The ligand transfer F* + SiCl(CH3)3 → Cl* + SiF(CH3)3, which hands Cl to a top Si atom (originally bonded to 3 N and 1 F) on β-Si3N4(0001) slab whose surface carries 6.0 F atoms and 6.0 NH species per nm² (1.50 nm² cell) was studied in rev-vdW-DF2//r2SCAN+rVV10 (remark: r2SCAN+rVV10 missed its lab check on barriers), where its activation barrier relative to the adsorbed state equals 2.37 eV, its E_TS − E_separated reactants equals 1.98 eV, its reverse reaction barrier with the products still adsorbed equals 2.24 eV and its maximum energy climb along the path through desorption, from any state to a later one equals 2.37 eV.
The reaction O-H* + V(NEtMe)4 → O-V(NEtMe)3* + HNEtMe (first ligand exchange) on hydroxylated α-cristobalite SiO2(101) with 4.9 single silanols per nm² (1.63 nm² cell) was studied in ωB97M-V//r2SCAN+rVV10 (remark: r2SCAN+rVV10 missed its lab check on barriers; a barrierless path may exist; a higher saddle may lie on the way; the saddle covers only a later part of the step), where its activation barrier relative to the start of the reaction pathway equals 0.06 eV and its E_TS − E(separated reactants) equals -1.23 eV.
Within r2SCAN+rVV10, the reaction O-H* + SiBr4 → O-SiBr3* + HBr (first ligand exchange) on hydroxylated α-Al2O3(0001), with 15.3 bridging OH per nm² (1.37 nm² cell) (remark: this method missed its lab check on barriers) is found to have an energy barrier relative to the adsorbed reactants of 1.01 eV, a barrier height measured from the separated reactants of 0.49 eV and a largest energy rise from any state to any later state along the reaction coordinate, including product desorption of 1.01 eV.
The etch step (*Si)2(*SiH)Si• + BCl3(g) → (*Si)2(*SiH)SiCl + BCl2(g) (the dangling bond taking Cl from BCl3) on H-Si(100) surface (2×1, 1 H on each dimer atom) (1.18 nm² cell) was studied in r2SCAN+rVV10 (remark: this method missed its lab check on barriers; semilocal DFT tends to lower or remove radicals' barriers), where its activation barrier relative to the adsorbed reactants equals 1.12 eV, its energy of the transition state with respect to the infinitely separated reactants equals 0.60 eV, its E(TS) − E(adsorbed products) equals 0.04 eV and its overall activation barrier including desorption (largest uphill energy difference from any state to a later one) equals 1.30 eV.
Within RPBE//r2SCAN+rVV10, the reaction Ge-H* + SiH2(NEt2)2 → Ge-NEt2* + SiH3(NEt2) (ligand's swap with surface hydrogen) on Ge(100)-(2×1), with one H on each dimer atom (1.28 nm² cell) (remark: not checked against measurements; a lower path may exist) is found to have an activation barrier relative to the adsorbed state of 1.94 eV, an E_TS − E(separated reactants) of 2.44 eV, a reverse activation barrier measured from the adsorbed final state of 1.04 eV and an overall barrier height, largest energy difference between any state and a later, higher one, counting desorption of 2.44 eV.
Within r2SCAN+rVV10, the etch step CHF3(g) → CF2 (near the surface, with no covalent bond to it) + F (on 1 C) + H (on 1 C) (CHF3 breaking its C-F bond) on bare diamond(100), with symmetric dimers (2×1) (1.01 nm² cell) (remark: not checked against measurements; other bonds change too; r2SCAN+rVV10's magnetism here may be an artefact) is found to have an activation barrier relative to the adsorbed reactants of 1.71 eV, an energy of the transition state with respect to the infinitely separated reactants of 1.43 eV, an E_a (reverse) of 2.14 eV and an overall energy barrier (largest rise from any state to a later one) of 1.71 eV.
The reaction Ge2H6(g) → Ge2H5* + H* (dissociative adsorption) at neighbouring atoms of two dimers in one row (bare Ge and bare Ge) on unpassivated, adsorbate-free Si(001) surface, 2×1 (2.36 nm² cell) was studied in rev-vdW-DF2//r2SCAN+rVV10 (remark: r2SCAN+rVV10 missed its lab check on barriers), where its activation barrier relative to the adsorbed state equals 0.42 eV.
Within r2SCAN+rVV10, the reaction ZnEt2 → ZnEt* + Et* (dissociative adsorption) on m-ZrO2(-111) surface, adsorbate-free (1.33 nm² cell) (remark: this method missed its lab check on barriers; a lower path may exist; the saddle may be that of another motion) is found to have an energy barrier relative to the adsorbed reactants of 0.71 eV, a barrier height measured from the separated reactants of -0.88 eV, an E_a (reverse) of 0.09 eV and an overall energy barrier (largest rise from any state to a subsequent one) of 0.71 eV.
The ligand transfer F* + B(CH3)3 → CH3* + BF(CH3)2, which hands CH3 to a top Al atom (originally bonded to 5 F) on α-AlF3(11-20) (1.39 nm² cell) was studied in RPBE//r2SCAN+rVV10 (remark: r2SCAN+rVV10 missed its lab check on barriers), where its activation barrier relative to the adsorbed state equals 0.24 eV, its E_TS − E_separated reactants equals 0.74 eV and its reverse reaction barrier with the products still adsorbed equals 0.22 eV.
The ligand transfer Cl* + HCOOH → HCOO* + HCl, which hands HCOO to a top La atom (originally bonded to 8 Cl) on LaCl3(10-10) (1.96 nm² cell) was studied in RPBE//r2SCAN+rVV10 (remark: r2SCAN+rVV10 missed its lab check on barriers), where its activation barrier relative to the adsorbed state equals 1.23 eV, its E_TS − E_separated reactants equals 0.75 eV and its reverse reaction barrier with the products still adsorbed equals 0.88 eV.
The reaction Si-Si + CH3OH → Si-OCH3 + H-Si of one molecule with one Si-Si bond in a-Si:H with C_H = 10 at.% (simulation cell: H12Si108) (at the bond with the lowest transition state found) was studied in PBE0-D3(BJ) on r2SCAN+rVV10 geometries (remark: barely checked against measurements; a learned potential made the glass; probably about 0.2 eV too low, to judge by coupled cluster on molecules; includes the molecule's move from another atom, where it may react more easily), where its reaction barrier measured from the molecule's most stable state beside the bond equals 1.06 eV.
Within rev-vdW-DF2//r2SCAN+rVV10, the reaction Si2H6(g) → SiH3* + SiH3* (dissociative adsorption; SiH3 goes to the Ga atom and SiH3 to the As atom) at two top atoms that face each other across a trough (bare Ga and bare As) on clean (110) surface of GaAs (1.35 nm² cell) (remark: r2SCAN+rVV10 missed its lab check on barriers) is found to have an activation barrier relative to the adsorbed state of 1.58 eV, an E_TS − E(separated reactants) of 1.07 eV, an energy barrier of the reverse step of 1.34 eV and an overall energy barrier (largest rise from any state to a later one) of 1.58 eV.
The reaction Ga(C2H5)3(g) → Ga(C2H5)2* + C2H5* (dissociative adsorption; Ga(C2H5)2 goes to the Sb atom and C2H5 to the Al atom) at two bonded surface atoms (bare Al and bare Sb) on clean (110) surface of AlSb (1.61 nm² cell) was studied in HSE06-D3(BJ)//r2SCAN+rVV10 (remark: r2SCAN+rVV10 missed its lab check on barriers), where its activation barrier relative to the adsorbed state equals 0.01 eV, its E_TS − E(separated reactants) equals -1.45 eV, its energy barrier of the reverse step equals 0.53 eV and its overall energy barrier (largest rise from any state to a later one) equals 0.01 eV.
Within rev-vdW-DF2//r2SCAN+rVV10, the reaction AsH3(g) → AsH2* + H* (dissociative adsorption; AsH2 goes to the Ga atom and H to the Sb atom) at two bonded surface atoms (bare Ga and bare Sb) on clean (110) surface of GaSb (1.58 nm² cell) (remark: r2SCAN+rVV10 missed its lab check on barriers) is found to have an activation barrier relative to the adsorbed state of 0.96 eV, an E_TS − E(separated reactants) of 0.48 eV and an energy barrier of the reverse step of 0.62 eV.
Within ωB97M-V//r2SCAN+rVV10, the ligand transfer O* + SF4 → O-SF3* + F*, which hands F to a top Ni atom (originally bonded to 5 O) on bare (100) facet of NiO (1.38 nm² cell) (remark: not checked against measurements; a lower path may exist) is found to have an activation barrier relative to the adsorbed state of 0.61 eV, an E_TS − E_separated reactants of -0.28 eV, an E_b,rev of 0.29 eV and an overall barrier (largest rise from any state to a later one) of 0.61 eV.
Within r2SCAN+rVV10, the etch step *Ga + *NH + HF(g) + H2O(g) → *Ga-F + *NH-H + H2O(g) (HF splitting its H-F bond over Ga and NH, with H2O as the proton's relay) on GaN(10-10) surface with one NH2 on every surface Ga atom and one H on every surface N atom (0.99 nm² cell) (remark: not checked against measurements; a lower path may exist) is found to have an activation barrier relative to the adsorbed reactants of 2.47 eV, an energy of the transition state with respect to the infinitely separated reactants of 0.91 eV and an E(TS) − E(adsorbed products) of 0.31 eV.